Simulation summary

Within r2SCAN with spin–orbit coupling, conduction electrons in Ir3TbB2 (space group No. 191) (remark: The undoped crystal's own electrons and holes change the coefficient by 10 μV/K or more up to 10²¹ per cm³ at 300 K, up to 10²¹ at 600 K and up to 10²¹ at 900 K, and the second set's often at heavier doping and lower temperature too. Those values hang on the overlap, and on giving electrons and holes the same relaxation time. r2SCAN can close a real gap. In the DFT code and without spin-orbit coupling, HSE06 gives these bands no gap) is found to have a Seebeck coefficient at 600 K (doping 1e+18 per cm³) of -21 μV/K, a Seebeck coefficient at 600 K (doping 1e+19 per cm³) of -21 μV/K, a Seebeck coefficient at 600 K (doping 1e+20 per cm³) of -21 μV/K and a Seebeck coefficient at 600 K (doping 1e+21 per cm³) of -21 μV/K.
Within r2SCAN with spin–orbit coupling, hole carriers in ZrBaO3 (space group No. 74) is found to have a Seebeck coefficient at 600 K (doping 1e+18 per cm³) of 818 μV/K, a Seebeck coefficient at 600 K (doping 1e+19 per cm³) of 620 μV/K, a Seebeck coefficient at 600 K (doping 1e+20 per cm³) of 422 μV/K and a Seebeck coefficient at 600 K (doping 1e+21 per cm³) of 226 μV/K.
Electrons in Cs2P3 (space group Fmmm) was studied in HSE06 with spin–orbit coupling, where its Seebeck coefficient at 600 K (doping 1e+18 per cm³) equals -642 μV/K, its Seebeck coefficient at 600 K (doping 1e+19 per cm³) equals -445 μV/K, its Seebeck coefficient at 600 K (doping 1e+20 per cm³) equals -254 μV/K and its Seebeck coefficient at 600 K (doping 1e+21 per cm³) equals -88 μV/K.
Conduction electrons in AgLa5Se8 (space group No. 82) was studied in HSE06 with spin–orbit coupling, where its Seebeck coefficient at 600 K (doping 1e+18 per cm³) equals -538 μV/K, its Seebeck coefficient at 600 K (doping 1e+19 per cm³) equals -342 μV/K, its Seebeck coefficient at 600 K (doping 1e+20 per cm³) equals -165 μV/K and its Seebeck coefficient at 600 K (doping 1e+21 per cm³) equals -84 μV/K.